First-principles data

Formula & Space group & Theory & Crystal density [g/cm^3] & Decomposition energy (negative if stable) [meV per atom] & Atomisation energy per atom [eV per atom] \\
\hline
Hg$_2$Zn$_3$Te$_5$ & P$\bar{4}$m2 & r²SCAN+rVV10 & 6.69 & 12 & 2.28 \\